First-principles data

At the GFN1-xTB (tight binding) level, orthorhombic C₂Si₃ (space group Imma) shows a N(E) within ~0.2 eV of EF of 0.211 states/eV per atom. At the PBEsol+DMFT level, tetragonal PdRhLa₂B₂N₂ (space group P4̄m2) shows a long-time d-shell moment in the paramagnet (maximum over sites) of 0.027 Bohr magnetons, a highest instantaneous on-site magnetic moment of the d electrons of 1.216 Bohr magnetons and a ratio of the quasiparticle effective mass to the band mass of 1.016. According to r2SCAN+rVV10, MnAlB (space group Cmmm) has a N(E) within ~0.2 eV of EF of 0.368 states/eV per atom. At the rMS-RPBEl level, W2AlInS8 (space group C2/m) (C2/m order with 100% unlike pairs) (remark: doubtful: it includes the strain energy of another functional's geometry) shows an energy relative to the ordered Cm structure of -3.375 meV atom⁻¹. According to r²SCAN, tetragonal calcium titanate (space group I4/mcm) (uniaxial [110] strain of +0.75%) (remark: doubtful) has a directional harmonic mean hole mass ⟨1/mh*⟩⁻¹ of 1.934 m_e. According to MS-PBEl, tetragonal PbFeGe (space group P4/mbm) (remark: doubtful: it includes the strain energy of another functional's geometry) has a formation enthalpy of 0.21 eV/atom. According to MS-PBEl, monoclinic Bi₃La₆PSe₂ (space group C2/m) has a N(E) within ~0.4 eV of EF of 0.370 states/eV per atom. At the HSE06+D3(BJ) level, triclinic C₁₀H₅ClF₂P₂OS (space group P1̄) shows a calculated direct gap Eg,dir of 3.039 eV. At the rVV10 level, C7H8N4Te (space group P21) (remark: doubtful: the cell isn't fully relaxed) shows a formation enthalpy of -0.01 eV/atom. According to PET-OMat-S (machine-learned potential), orthorhombic Ga₅CdFe (space group Ama2) (remark: without LO-TO splitting) has a top zone-centre optical mode of 289 1/cm. According to HSE, trigonal ordered BaAl₁.₅In₀.₅O₄ (space group P3) has a formation enthalpy of -2.81 eV/atom. At the r2SCAN+D4 level, tetragonal AuNa₂K₃O₂Te (space group P4̄m2) shows a directional harmonic mean hole mass ⟨1/mh*⟩⁻¹ of 1.517 m_e. According to GGA-PBEsol, monoclinic lead tetragermanate (space group C2) (uniaxial [100] strain of +3.6%) has an energy difference ΔE with respect to the unstrained lattice of 5.985 meV atom⁻¹ and a uniaxial stress (tension positive) of 4.219 GPa. According to r²SCAN, orthorhombic GaBa₂Se (space group Cmcm) (sheared by +1.5% between the [100] and [001] axes) has a N(E) within ~0.2 eV of EF of 0.625 states/eV per atom, an energy difference ΔE with respect to the unstrained lattice of 0.689 meV atom⁻¹ and a shear stress of 0.396 GPa. At the PET-OMat-S (machine-learned potential) level, CeNi3B2 (space group P6/mmm) shows a volume per atom of 11.5 Å³ per atom. According to SOGGA11, cubic RhAuMnHf (space group F4̄3m) has a volume per atom of 17.2 Å³ per atom. According to vdW-DF2, orthorhombic CdCu₂GeS₂Te₂ (space group Ama2) ((100) plane strained biaxially by +1.6%) has a N(E) within ~0.4 eV of EF of 0.186 states/eV per atom. At the r2SCAN+D3(BJ) level, monoclinic C₄MnNSe₅ (space group C2/c) shows a formation enthalpy of 0.89 eV/atom. According to MACE-MPA-0 (machine-learned potential), cubic CoFeVTi (space group F4̄3m) ((001) plane strained biaxially by -1.6%) has an energy difference ΔE with respect to the unstrained lattice of 2.618 meV atom⁻¹ and a mean in-plane stress σ∥ (positive = tensile) of -2.050 GPa. At the HISS level, monoclinic thiourea (space group P2₁/c) shows a calculated direct gap Eg,dir of 6.148 eV and a directional harmonic mean hole mass ⟨1/mh*⟩⁻¹ of 2.800 m_e. At the PET-OMat-S (machine-learned potential) level, MgZrPdCd (space group F-43m) shows a B0 of 95 GPa. At the r²SCAN level, triclinic SnSiGeO₆ (space group P1) (+2.4% (010) biaxial strain, out-of-plane dimension fixed) shows an avg. NN distance rNN of 1.700 angstrom, a shortest Si–neighbor distance in the first coordination shell of 1.618 angstrom and a distance from Si to its farthest first-shell neighbor of 1.637 angstrom. According to GGA-PBEsol, Zr6PdSe2 (space group P-62m) has a C33 of 194.8 GPa, a C44 of 66.71 GPa, a VRH Poisson's ratio of 0.300, a longitudinal wave velocity of the polycrystalline aggregate of 5.260 km/s, a polycrystalline shear wave velocity of 2.811 km/s and a Debye temperature from elastic constants of 347.4 K. According to PBEsol+DMFT, tetragonal ordered Rb₀.₅K₀.₅CuF₃ (space group I422) (under 4 GPa) has a long-time d-shell moment in the paramagnet (maximum over sites) of 0.956 Bohr magnetons and a highest instantaneous on-site magnetic moment of the d electrons of 0.978 Bohr magnetons. At the HSE level, Hf2TlN (space group R3m) shows a calculated energy band gap of 0.00 eV. Experimentally, LuAgMo2O8 (scheelite-type, I41/a) has a band gap of 3.08 eV. At the GGA-PBEsol level, LuAgMo2O8 (space group P-3m1) shows a calculated energy band gap of 3.01 eV. According to WC, Cs2NaBiBr6 (space group Fm-3m) has an electron band mass of 0.41 m_e. According to rMS-RPBEl, Sr2TeSe2 (space group I4/mmm) has an electron band mass of 0.31 m_e. According to GGA-PBEsol, orthorhombic PtTbC₂ (space group Amm2) (ε = +2% along [100], all other strain components zero) has a N(E) within ~0.2 eV of EF of 1.931 states/eV per atom, an average band velocity magnitude at EF of 0.671 10⁵ m/s, a degree of spin polarisation around EF of -89.79 %, a largest local spin magnetic moment μ_spin of 5.739 Bohr magnetons, an energy difference ΔE with respect to the unstrained lattice of 2.885 meV atom⁻¹ and a uniaxial stress (tension positive) of 3.181 GPa. According to GGA-PBEsol, W2CoB2 (space group P4/mbm) has a N(E) within ~0.2 eV of EF of 0.651 states/eV per atom. At the GGA-PBEsol level, orthorhombic ZnSr₄Si₃ (space group Pmm2) shows a N(E) within ~0.2 eV of EF of 0.490 states/eV per atom. According to PET-OMat-S (machine-learned potential), LaFeO3 (space group Pm-3m) has a lowest optical phonon frequency at Γ (imaginary shown as negative) of -86.04 1/cm.